Computed values

Crystal  Symmetry  Theory  Result
Ba4CoO12Re2  R-3m  r2SCAN+U shifted to the HSE06 gap  refractive index at 589 nm (E ⊥ c) 2.49; real part of the refractive index for E ∥ c at 589 nm 2.46
In3SeTe2  I4/mmm  r2SCAN+rVV10  band center ε_5p − E_F of occupied Te states -3.52 eV; 4p orbital population per Se atom (occupied states) 4.5; band center ε_4p − E_F of occupied Se states -3.45 eV